Simulation summary

crystal  space group  system  theory  result
Ag3NbSe2S2  Cmm2  (010) surface, ending in half a plane of Ag over S  r²SCAN+rVV10  surface LUMO depth below the bulk conduction band minimum 0.20 eV; isotropic surface stress f (tensile positive) 0.2 N/m
(100)-oriented MnBaF₄ surface  Cmc2₁, #36  outermost layer MnBaF4, subsurface MnBaF4  r²SCAN+U  magnetization integrated within the sphere around each topmost Mn atom 4.15 μ_B